Simulation summary

trigonal Y₃AsTe₂ (P3̄m1) was studied in HSE06, where its average volume per atom equals 27 A^3/atom.